When ordered Ge0.125Si0.875C [Pmm2] is calculated with r2SCAN meta-GGA, the theoretical E_gap is 1.6 eV.
We ran HSE06 hybrid DFT on CaGd2ThAs4 [P2/m] and found that its theoretical E_gap is 0.0 eV.
When LiSrN [P42/mmc] (temperature: 300) is calculated with Boltzmann equation in PET-MAD, on a structure that the potential relaxed and DFT didn't, the κC/(κP + κC) at 300 K (phonon BTE, ML potential) is 3.00 %, the four-phonon scattering rate normalized to the total rate for heat-carrying phonons at 300 K (BTE with MLP force constants) is 7.0 %, the MFP below which phonons contribute 50% of κ_lat at 300 K (ML potential, BTE) is 31.2 nm, the a-axis lattice thermal conductivity at 300 K (BTE, machine-learned potential) is 13.08 W/m·K, the κL along b at 300 K (BTE, MLIP) is 13.08 W/m·K and the phonon thermal conductivity along the c axis at 300 K from the BTE with an ML potential is 7.82 W/m·K.
We ran r²SCAN+rVV10 on stannite Cu2HgSiTe4 [I-42m] and found that its aa component of the lattice thermal conductivity tensor at 300 K (BTE with r2SCAN force constants) is 2.81 W/m·K, its κL along b at 300 K (r2SCAN, phonon BTE) is 2.81 W/m·K, its lattice contribution to the c-axis thermal conductivity at 300 K from Boltzmann transport theory at the r2SCAN level is 2.21 W/m·K, its mean free path above which phonons carry half of the heat at 300 K (Boltzmann transport, r²SCAN) is 83.2 nm, its isotope-pure κph at T = 300 K, averaged over directions (BTE, r2SCAN) is 2.64 W/m·K and its fractional four-phonon contribution to the inverse lifetime of heat-carrying phonons at 300 K from Boltzmann transport theory at the r2SCAN level is 22.4 %.